monoclinic HfO2 in P21/c, Rh on Hf's site, net spin 1 μB at charge -2 and 0 μB at charge -3, in a metastable form at charge -2 by r2SCAN (remark: the host also self-traps holes; such values missed their lab check) → PL FWHM (0 K, hole capture, initial charge -3) 0.46 eV
amorphous SiO2 bearing 4.1 OH groups per square nanometer, C atom (in a molecule with no bond to the surface; bonded to 3 H and N; one of 3 alike) of intact adsorbed NMe3, coverage 0.69 × 10¹⁴ cm⁻² by r2SCAN on r2SCAN+rVV10 geometries (remark: one small patch, and a learned potential made the glass; the surface is metastable, as it has a lower form; at best metastable, as a reacted form is lower) → Bader atomic charge q(C) in the electronic ground state 0.34 e, Bader charge of C with the core hole (hole charge included) -0.78 e, adsorbate's uptake of Bader electrons in response to core ionisation (overstates the charge transfer) 0.06, initial-state C 1s CLS range over like atoms (max − min) 0.15 eV
elemental silicon-I, Ga diffusing interstitially, path: the lowest for long-range travel, charge +1 by r2SCAN (remark: this method missed its lab check) → activation volume for migration (positive when the barrier increases with pressure) 2.8 Å^3, strain derivative of the migration barrier for biaxial strain in the (001) plane (tensile positive) -22 meV/%, (∂Em/∂ε)_min over orientations, uniaxial stress along [110], tension positive -64 meV/%, upper limit over orientations of the slope of hopping barrier versus tensile strain, uniaxial loading along [110] 44 meV/%
In2O3 in the amorphous phase, O atom (bonded to 4 In; 2.60 Å from the defect) at interstitial H (charge -1; as H on metal; nearest metals In at 1.8 Å, In at 1.9 Å, In at 3.2 Å, In at 3.3 Å and In at 3.4 Å) by LAK on r2SCAN geometries (remark: such values missed their lab check; a learned potential made the glass; usually not the lowest form at this charge; includes a lasting rearrangement of the glass; the sign means little, as η is near 1) → oxygen-17 quadrupolar coupling C_Q 1.36 MHz
NiSi(010) (clean surface, Pnma indexing, b = shortest axis), C atom (in C3H5O; bonded to 2 H and 2 C) of reacted EtCOOH (split into C3H5O (on Ni and Si) and OH (on Si)), coverage 0.89 × 10¹⁴ cm⁻² by PBEsol ΔSCF on r2SCAN+rVV10 geometries (remark: its lab check passed, but had no case like this; the thin slab distorts; the surface is metastable, as it has a lower form; other products may be lower) → BE(C 1s) relative to the Fermi edge with single-line experimental calibration 284.39 eV
clean (0001)-oriented α-Al2O3 surface, Cl atom (bonded to Hf, and to Al of the surface; Cl-Hf 2.56 Å, Cl-surface Al 2.29 Å) of intact adsorbed HfCl4, coverage 0.73 × 10¹⁴ cm⁻² by r2SCAN ΔSCF on r2SCAN+rVV10 geometries (remark: its lab check passed, but had no case like this; at best metastable, as a reacted form is lower) → Cl 2p3/2 XPS binding energy referred to the vacuum level of the surface before adsorption and calibrated to a single measured peak 205.15 eV
Hf2Ni2Sn in P42/mnm, r²SCAN geometry by HSE06 → ρ₀λ product along a (constant mean free path approximation) 38.0 ×10⁻¹⁶ Ω m², resistivity–mean free path product for transport along c, constant-λ approximation 23.6 ×10⁻¹⁶ Ω m², ρ·λ (constant-MFP model, with ρ taken as 3/Tr σ) 31.6 ×10⁻¹⁶ Ω m²
gas-phase reaction Si(OMe)4 → Si(OMe)3 + OMe by a collision-limit estimate on ωB97M(2)//PBE0-D3(BJ) (remark: not checked against measurements) → upper bound on log10(k∞/s⁻¹) at 200 °C -37.7, upper bound on log10(k∞/s⁻¹) at 300 °C -27.7, upper bound on log10(k∞/s⁻¹) at 400 °C -20.6
gas-phase reaction HfCl3(OSiH3) → HfCl2(OSiH3) + Cl by a collision-limit estimate on CCSD(T)//PBE0-D3(BJ) (remark: not checked against measurements) → upper bound on log10(k∞/s⁻¹) at 200 °C -37.9, upper bound on log10(k∞/s⁻¹) at 300 °C -28.2, upper bound on log10(k∞/s⁻¹) at 400 °C -21.3
gas-phase reaction Pt(CO)3(NH3)⁻ (weakly bound complex) → Pt(CO)3⁻ + NH3 by ωB97M-V//ωB97X-D3(BJ) (remark: not checked against measurements) → ΔE_diss(0 K) 0.24 eV
Al3Sc (scandium trialuminide) in Pm-3m, iron on a scandium site at an antiphase domain boundary lying on (111), one half-crystal displaced by 1/2[1-10] relative to the other by PBEsol on r2SCAN geometries (remark: not checked against measurements; the reference site may not be converged) → segregation energy at the site closest to the fault plane (negative = bound) -0.662 eV
gas-phase reaction Zr(OMe)4(OH2) → Zr(OMe)4 + H2O by a collision-limit estimate on PBE0-D3(BJ) (remark: not checked against measurements) → upper bound on log10(k∞/s⁻¹) at 200 °C 12.7
NiSi2 (nickel disilicide) in Fm-3m, Ge randomly substituted for Si, 12.1 defects per 100 lattice sites, i.e. 18% of the Si sublattice, static lattice, directionally averaged by r2SCAN + Kubo-Greenwood on PBEsol geometries (remark: not checked against measurements; the extrapolation to zero broadening is over 20% unsure) → residual electrical resistivity 10.6 μΩ cm, ratio of residual resistivity ρ0 to defect content 0.88 μΩ cm per % of sites
bare Cu(111), ordered monolayer of the phosphonic acid C4H11O3P (R-PO(OH)2 → RPO3* + H2, R = butyl), 4.55 molecules per nm², 1 per cell by BEEF-vdW on rev-vdW-DF2 geometries (remark: not checked against measurements) → monolayer formation energy per molecule from the uncoated substrate and the vapor (negative values favorable) -0.45 eV, work function of the bare surface 4.98 eV
Mo(110) whose terrace holds 3.6 Br atoms per nm², etch step *MoBr + *Br → MoBr2(g) (the Mo is an adatom, and takes Br from the terrace), 1.12 nm² supercell by r2SCAN+rVV10 (remark: not checked against measurements) → ΔEr for forming the adsorbed products, before they desorb 0.04 eV
InGaZnO4 in the amorphous phase, In atom (bonded to 5 O; 3.13 Å from the defect) at interstitial H (charge -1; as H on metal; nearest metals Ga at 1.8 Å, In at 1.9 Å, Ga at 2.7 Å, Zn at 3.0 Å and In at 3.1 Å) by r2SCAN (remark: not checked against measurements; a learned potential made the glass; usually not the lowest form at this charge; without the cell's charged background, about 0.2 eV higher per unit of positive charge; with the core hole its sign may differ) → initial-state In 1s core-level shift (CLS) from the mean In binding energy in the defect-free film 0.62 eV, initial-state indium 1s core-electron binding energy minus that of the same atom without the defect -0.03 eV